Si(100)-(2×1), with one H on each dimer atom, PCl3 adsorbed, 1.18 nm² cell / transition-state theory on optB88-vdW//r2SCAN+rVV10 (remark: not checked against measurements) / log10 of the first-order rate constant for molecular desorption in s⁻¹ at 150 °C 12.0 / log10 of the first-order rate constant for molecular desorption in s⁻¹ at 250 °C 12.7
an antiparallel bilayer of HfSe2 in AbC AcB stacking, sites lettered from the bottom, anions in capitals / DFT (LDA) (remark: not checked against measurements) / perpendicular distance between facing atomic planes of neighbouring layers 2.976 angstrom / electrostatic potential of the top vacuum region relative to the bottom one 110.8 mV / rigid-layer shear (C) mode frequency 11.8 1/cm / rigid-layer LBM frequency 28.9 1/cm / ΔV (electrostatic potential averaged over atomic sites, top layer − bottom layer) 92.6 mV
gaseous MoCpMe(CO)⁺, doublet, cation of: carbonyl(cyclopentadienyl)(methyl)molybdenum / ωB97M-V//ωB97X-D3(BJ) / electronic energy of the quartet relative to the doublet 0.43 eV
amorphous-phase AlN, reaction Al-N + NH3 → Al-NH2 + H-N of one molecule with one Al-N bond, at one 1.86 Å bond picked for a low product, with the attacked Al bonded to 4 N, and the leaving N to 4 Al at angles of 94°, 101° and 139° to the bond / PBE0-D3(BJ) on r2SCAN+rVV10 geometries (remark: a learned potential made the glass) / theoretical Γ-point band gap of the cell before the molecule is introduced 4.45 eV / theoretical cell bandgap at the Γ point with the molecule adjacent, prior to reaction 4.76 eV
self-trapped holes (a peroxide at charge +2) in amorphous In-Zn oxide (In:Zn = 1:2), on atoms within a few Å of an O site at the top of the valence band, originally bonded to Zn at 1.93 Å, Zn at 1.97 Å, Zn at 2.00 Å, Zn at 2.03 Å, Fermi level at the conduction band minimum, against the perfect film / HISS (remark: a learned potential made the glass; not checked against measurements, and a related check on crystals missed; one site in one model) / E_form, charge state +2 4.41 eV
tungsten [Im3̄m], impurity-diffusion jump of one tantalum atom into a neighboring tungsten vacancy, 2.74 Å jump with fractional vector 0.5, 0.5, 0.5 / RPBE (remark: not checked against measurements) / migration barrier 1.53 eV
gaseous MeNH2, name: methylamine / binary-encounter-Bethe (BEB) theory on Hartree-Fock orbitals with an ωB97M-V threshold (remark: not checked against measurements) / total cross section for ionization by electron impact at 10 eV 0.0379 Å² / total cross section for ionization by electron impact at 12 eV 0.284 Å² / total cross section for ionization by electron impact at 15 eV 0.679 Å² / total cross section for ionization by electron impact at 20 eV 1.82 Å² / total cross section for ionization by electron impact at 30 eV 3.65 Å² / total cross section for ionization by electron impact at 50 eV 5.27 Å²
amorphous In-Zn oxide (In:Zn = 5:1), In atom (bonded to 5 O; to 6 O without the defect; 2.50 Å from the defect) at an O vacancy (charge +2; the missing O was bonded to 4 In; nearest metals In at 2.3 Å, In at 2.5 Å, In at 2.6 Å, In at 2.7 Å and Zn at 3.2 Å) / DFT-r2SCAN (remark: not checked against measurements; a learned potential made the glass; without the cell's charged background, about 0.2 eV higher per unit of positive charge; with the core hole its sign may differ) / initial-state In 1s binding energy relative to the average for indium in the defect-free film 0.42 eV / In 1s binding energy shift without final-state effects, relative to the same atom in the absence of the defect 0.28 eV
CH₃NCH₂(ads) → CH₃NCH(ads) + H(ads) on tetragonal MoSi₂(110) (Mo/Si termination) / rev-vdW-DF2 / d(C–H) at the transition state for the bond being cleaved 1.82 angstrom / transition-state imaginary-mode wavenumber with immobile slab atoms, sign dropped 686 1/cm / q_Bader(ads) at the TS -1.67 e / ZPE correction to the forward barrier -0.14 eV
Cu (111), bare, reaction Hf(NEtMe)4 → Hf(NEtMe)3* + NEtMe* (Hf(NEtMe)4 = tetrakis(ethylmethylamido)hafnium) at a full inhibitor layer of pyridine (bound by pyridine → C5H4N* + ½ H2; 4.7 per nm²), less one molecule per cell,, 1.48 nm² cell, gas at 10 Pa / transition-state theory on r2SCAN+rVV10 (remark: not checked against measurements; from a constrained structure, not a true saddle; with estimated vibrations) / log10(A / s⁻¹) for the reaction from the adsorbed state at 250 °C 10.9 / log10 of the rate constant from the adsorbed state in s⁻¹ at 250 °C -22.4
C on Cl's site in free-standing monolayer BiOCl / r2SCAN+rVV10 (remark: one charge is never the lowest in HSE06 (negative U); such values missed their lab check) / ε(-1/-2) − Ev 2.17 eV / Ec − ε(-1/-2) 1.03 eV / ε(-1/-2) vs. vacuum -5.54 eV
3C-silicon carbide, Cl_C, charge +3 / DFT-HSE06 (remark: from a small supercell, whose images affect the defect strongly) / onsite force constant Φii of the chlorine atom along any direction 11.3 eV/Å²
reaction Ru(CH3NC(CH3)NCH2)(Me-amd)* → Ru(Me-amd)* + CH3NC(CH3)NCH2* on Ru(10-11), Me-amd: N,N'-dimethylacetamidinate / r2SCAN+rVV10//rev-vdW-DF2 (remark: the same calculation in rev-vdW-DF2 missed its lab check; the barrier may be too low, as DFT didn't follow the whole path) / Ea from the adsorbed reactant 1.28 eV
gas-phase ion-pair formation e⁻ + GaHEt → GaEt⁺ + H⁻ + e⁻ / r2SCAN-D4//ωB97X-D3(BJ) (remark: not checked against measurements) / 0 K thermochemical threshold energy 8.39 eV
clean (110) surface of NiAl, F atom (bonded to Ta; one of 3 alike) of intact adsorbed TaF5, coverage 1.08 per nm² / r2SCAN ΔSCF on r2SCAN+rVV10 geometries (remark: not checked against measurements) / F 1s XPS chemical shift from F in the 1.88 Å F–Ta bond of gas-phase TaF₅ (work function of the adsorbate-free surface added) -2.84 eV / initial-state part of the F 1s shift (relative to F bonded to Ta in gaseous TaF5, 1.88 Å from its heavy neighbour, after adding the adsorbate-free surface's work function) -0.13 eV / final-state (screening) part of the F 1s shift (relative to F bonded to Ta in gaseous TaF5, 1.88 Å from its heavy neighbour, after adding the adsorbate-free surface's work function) -2.71 eV
polar orthorhombic (Pca21) ZrO2 with N on 1.56% of the anion sites and F on 1.56% of the anion sites, stress-free, Zr32O62NF cell, single domain, axis 1 the long one and 3 along the polarization as counted from fluorite / r2SCAN+rVV10 (remark: not checked against measurements) / C44 86 GPa / C55 89 GPa / C66 124 GPa
2H-molybdenum diselenide, Hᵢ / DFT-HSE06 (remark: not checked against measurements) / zero-phonon line for hole capture in charge state 0 0.92 eV / relaxation energy for hole capture in charge state 0 0.38 eV / mean energy of the phonons coupled to hole capture by a centre of charge 0 42 meV / Huang–Rhys factor S (lower bound, hole capture, q = 0) 9.0 / classical energy barrier for hole capture by multiphonon emission at charge 0 0.20 eV / peak emission energy Eem for hole capture at charge 0 (if radiative) 0.55 eV
amorphous In-Ga-Zn-O (In:Ga:Zn = 1:3:2), Zn atom (bonded to 4 O; 3.98 Å from the defect) at an O vacancy (charge 0; the missing O was bonded to 1 In, 1 Ga and 2 Zn; nearest metals Ga at 1.5 Å, Zn at 1.5 Å, Zn at 2.3 Å, In at 2.7 Å and Ga at 3.4 Å) / DFT-r2SCAN (remark: not checked against measurements; a learned potential made the glass; with the core hole its sign may differ) / initial-state Zn 1s binding energy relative to the average for zinc in the defect-free film -0.12 eV / Zn 1s binding energy shift without final-state effects, relative to the same atom in the absence of the defect 0.11 eV
gaseous Ir(OH), name: hydroxoiridium / ωB97X-D3(BJ) / Ir–O interatomic distance 1.865 angstrom
hexagonal close-packed lead / DFT-HSE06 (remark: not checked against measurements; the lattice has imaginary phonons at 295 K in one or more functionals) / ρ₀λ product along a (constant mean free path approximation) 8.95 ×10⁻¹⁶ Ω m² / ρ₀λ product along c (constant mean free path approximation) 7.87 ×10⁻¹⁶ Ω m² / (ρ₀λ)_avg, average over transport directions, constant mean free path 8.56 ×10⁻¹⁶ Ω m²
monoclinic zirconia, Si_Zr, charge -1, spin 1/2, about C1 symmetry, nucleus: Si with 3 O at 1.66 to 1.69 Å, part of the defect and with the most spin / DFT-HSE06 (remark: the isotropic part lacks core polarization) / smallest-magnitude principal value of the ²⁹Si hyperfine tensor -1579 MHz / ²⁹Si principal hyperfine coupling constant (intermediate in magnitude) -1580 MHz / largest-magnitude principal component of A(²⁹Si) -1761 MHz
formation of neutral [Ru(C₂H₅O₇P₂)(H₂O)₄] and H⁺ from the [Ru(C₂H₆O₇P₂)(H₂O)₄]⁺ cation in water, ligand, in any protonation state: 1-hydroxyethane-1,1-diphosphonate / r2SCAN-D4/SMD//B3LYP-D4 with 12 explicit outer waters (remark: the same calculation in ωB97M-V/SMD missed its lab check; the method's mean absolute error on like measurements is 2.6 log units) / acid dissociation exponent at 25 °C -1.1
gaseous W(CO)4(NH3)⁻, doublet, anion of: amminetetracarbonyltungsten / ωB97X-D3(BJ) / highest integrated spin density on one carbonyl ligand (Hirshfeld partitioning) 0.28 / Hirshfeld ρ_spin(NH3) 0.04
H/Ge(111) at a coverage of one H on every top-layer Ge atom, etch step (*Ge)3GeF + HCl(g) → (*Ge)2GeClF + *GeH (HCl breaking the Ge-Ge back bond), 1.25 nm² cell / transition-state theory on r2SCAN+rVV10 (remark: this method missed its lab check on barriers) / log10 of the elementary-step rate per free surface site in s⁻¹ from the gas at p = 1 Torr and T = 25 °C -21.1 / log10 of the elementary-step rate per free surface site in s⁻¹ from the gas at p = 1 Torr and T = 250 °C -10.8 / log10 of the elementary-step rate per free surface site in s⁻¹ from the gas at p = 1 Torr and T = 600 °C -5.1 / log base 10 of the per-second reaction rate constant of the adsorbed species at 25 °C -16.4 / log base 10 of the per-second reaction rate constant of the adsorbed species at 250 °C -4.1 / log base 10 of the per-second reaction rate constant of the adsorbed species at 600 °C 2.4